Calculated properties

rev-vdW-DF2 run on CoSi2(110) slab with Co/Si termination carrying adsorbed Co(CH3NC(CH3)NCH2) finished: shortest adsorbate-to-substrate Co–Si bond distance = 2.29 Å, shortest Co_ads–Co_surf distance = 2.52 Å, shortest adsorbate-to-substrate C–Si bond distance = 1.94 Å, shortest adsorbate-to-substrate N–Si bond distance = 1.90 Å, shortest adsorbate-to-substrate N–Co bond distance = 2.00 Å, adsorbate Co–N bond length = 2.12 Å